Within r²SCAN+U, Mn2NiO6 [P-31m] (remark: may be too low, without LO-TO splitting) is found to have a maximum phonon frequency of 680 cm⁻¹.

SnSO4 [Pnma] was studied in r²SCAN+rVV10 and r²SCAN, where its electron Fröhlich parameter αe equals 4.28, its polaron binding energy for electrons equals 186 meV, its effective mass of the electron polaron equals 2.6 m_e, its dimensionless Fröhlich hole–phonon coupling constant equals 5.87 and its mean longitudinal optical phonon energy equals 41 meV.

Within r²SCAN+rVV10, anti-Th3P4-type Y4Sb3 is found to have a maximum phonon frequency of 175 cm⁻¹, an average phonon wavenumber of 120 cm⁻¹, a first-moment Debye temperature of 230 K, a largest frequency gap in the phonon band structure of 7 cm⁻¹, a zero-point energy correction of 22.3 meV per atom and a specific isochoric heat capacity cv at T = 298 K of 0.235 J g⁻¹ K⁻¹.

W3Te2Se4 [P-6m2] was studied in r²SCAN+rVV10 and r²SCAN, where its ν of the strongest IR band equals 202 cm⁻¹, its integrated molar absorption coefficient of the strongest IR band equals 129 km/mol, its summed IR intensity ΣI_IR equals 187 km/mol and its highest longitudinal-optic (LO) polar mode frequency equals 302 cm⁻¹.

Within r²SCAN with spin–orbit coupling, electrons in the conduction band of alpha-AlLiO2 is found to have a Seebeck coefficient (1e+18 cm⁻³ doping, 600 K) of -504 μV K⁻¹, a Seebeck coefficient (1e+19 cm⁻³ doping, 600 K) of -308 μV K⁻¹ and a Seebeck coefficient (1e+20 cm⁻³ doping, 600 K) of -132 μV K⁻¹.

Within r²SCAN+U and HSE06, FeLi2Br4 [Cmmm] is found to have a ν of the strongest IR band of 195 cm⁻¹, an integrated molar absorption coefficient of the strongest IR band of 474 km/mol, a summed IR intensity ΣI_IR of 1726 km/mol and a highest longitudinal-optic (LO) polar mode frequency of 318 cm⁻¹.

Ag2SiS3 [Cmc21] was studied in r2SCAN, where its Kurtz–Perry effective second-harmonic generation coefficient dKP equals 9.94 pm/V, its maximum SHG coefficient d for parallel pump and harmonic polarizations equals 11.7 pm/V and its Miller coefficient equals 0.072 pm/V.

MnGeSe3 [R-3] (T = 600 K) was studied in r²SCAN+rVV10, where its phonon frequency at which cumulative κ_lat reaches 50% of the total equals 46 cm⁻¹ and its phonon frequency at which cumulative κ_lat reaches 90% of the total equals 77 cm⁻¹.

M'-fergusonite TaHoO4 (T = 600 K) was studied in r2SCAN, where its κL equals 3.6 W/mK, its lattice thermal conductivity without isotope scattering equals 3.6 W/mK, its polycrystalline lattice thermal conductivity (100 nm grain size) equals 2.9 W/mK, its lattice contribution to the thermal diffusivity equals 1.1 mm²/s, its volumetric heat capacity at constant volume equals 3.16 MJ/(m³ K) and its specific-heat-weighted anharmonic phonon linewidth in percent of frequency equals 4.2.

CdCaGe [P-62m] was studied in r2SCAN, where its average Ca vibrational frequency ωav equals 168 cm⁻¹, its average Cd vibrational frequency ωav equals 92 cm⁻¹ and its average Ge vibrational frequency ωav equals 139 cm⁻¹.

GaSi23 [Pm-3n] (T = 600 K) was studied in r2SCAN, where its third-order anharmonic force in classically sampled thermal configurations as a percent of the harmonic force equals 24, its four-phonon scattering as a percentage of all scattering of heat-carrying phonons equals 29 and its wave-like tunneling share of κL in percent equals 25.

Electrons in the conduction band of Ga2CuAgSe4 [I-4] was studied in HSE06 with spin–orbit coupling, where its Seebeck coefficient (1e+18 cm⁻³ doping, 600 K) equals -314 μV K⁻¹, its Seebeck coefficient (1e+19 cm⁻³ doping, 600 K) equals -140 μV K⁻¹ and its Seebeck coefficient (1e+20 cm⁻³ doping, 600 K) equals -44 μV K⁻¹.

Within r2SCAN, ilmenite BiNaO3 [R-3] is found to have a specific isochoric heat capacity cv at T = 298 K of 0.361 J g⁻¹ K⁻¹.

potassium sodalite (Al3K4Si3O12Cl) was studied in r2SCAN, where its maximum Pockels coefficient r_max equals 0.61 pm/V, its max. electro-optic FOM (n³r) equals 1.99 pm/V, its largest n³r divided by the dielectric constant along the field equals 0.45 pm/V and its real part of the refractive index equals 1.484.

BiZnCa2Sb [Cmc21] was studied in r²SCAN+rVV10, where its u_rms(Ca) along a at 298 K equals 0.108 Å, its root mean square displacement (RMSD) of Ca along the crystallographic b axis at 298 K equals 0.116 Å, its rms thermal displacement of Ca atoms parallel to c at 298 K equals 0.152 Å, its u_rms(Zn) along a at 298 K equals 0.106 Å, its root mean square displacement (RMSD) of Zn along the crystallographic b axis at 298 K equals 0.128 Å and its rms thermal displacement of Zn atoms parallel to c at 298 K equals 0.128 Å.

Within r2SCAN, CoMn2Ge [Imm2] (T = 300 K) is found to have a median mean free path (MFP) of heat-conducting phonons of 7.5 nm, a thermal-conductivity-weighted median phonon group velocity of 2.7 km s⁻¹ and a median heat-carrier lifetime of 2.8 ps.

Within r2SCAN, rooseveltite (BiAsO4) (T = 300 K) is found to have a third-order anharmonic force in classically sampled thermal configurations as a percent of the harmonic force of 15, a four-phonon scattering as a percentage of all scattering of heat-carrying phonons of 14 and a wave-like tunneling share of κL in percent of 30.

CO2 [P42/mnm] was studied in r²SCAN+rVV10, where its vibrational free energy F_vib at T = 50 K equals 115 meV per atom, its vibrational free energy F_vib at T = 100 K equals 111 meV per atom, its vibrational free energy F_vib at T = 200 K equals 95 meV per atom, its vibrational free energy F_vib at T = 298 K equals 73 meV per atom, its vibrational free energy F_vib at T = 600 K equals -28 meV per atom and its vibrational free energy F_vib at T = 1000 K equals -209 meV per atom.

Within r²SCAN+U, orthorhombic FeLaO3 [Pnma] is found to have a u_rms(La) along a at 298 K of 0.076 Å, a root mean square displacement (RMSD) of La along the crystallographic b axis at 298 K of 0.071 Å, an rms thermal displacement of La atoms parallel to c at 298 K of 0.072 Å, a u_rms(Fe) along a at 298 K of 0.063 Å, a root mean square displacement (RMSD) of Fe along the crystallographic b axis at 298 K of 0.062 Å and an rms thermal displacement of Fe atoms parallel to c at 298 K of 0.062 Å.

Holes in Al2GeSe [I-42d] was studied in HSE06 with spin–orbit coupling, where its Seebeck coefficient (1e+18 cm⁻³ doping, 600 K) equals 711 μV K⁻¹, its Seebeck coefficient (1e+19 cm⁻³ doping, 600 K) equals 513 μV K⁻¹, its Seebeck coefficient (1e+20 cm⁻³ doping, 600 K) equals 317 μV K⁻¹ and its Seebeck coefficient (1e+21 cm⁻³ doping, 600 K) equals 135 μV K⁻¹.

Zn2MnPd2O8 [C2/m] was studied in HSE06, where its optical dielectric constant equals 6.33, its real part of the refractive index equals 2.52, its optical birefringence equals 0.561, its optical reflectivity at photon energies below Eg equals 0.186 and its high-frequency polarizability α∞ equals 21.6 Å³ per formula unit.

MoCrSr4O8 [C2/m] (T = 600 K) was studied in r²SCAN+U, where its phonon frequency at which cumulative κ_lat reaches 50% of the total equals 70 cm⁻¹ and its phonon frequency at which cumulative κ_lat reaches 90% of the total equals 380 cm⁻¹.

HgCd3Te4 [I-42m] (at 300 K) was studied in r²SCAN+rVV10, where its median mean free path (MFP) of heat-conducting phonons equals 40 nm, its thermal-conductivity-weighted median phonon group velocity equals 1.6 km s⁻¹ and its median heat-carrier lifetime equals 26 ps.

Within r2SCAN, MgCN2 [R-3m] (remark: without LO-TO splitting) is found to have a highest phonon wavenumber at q = 0 (without LO–TO splitting) of 2140 cm⁻¹.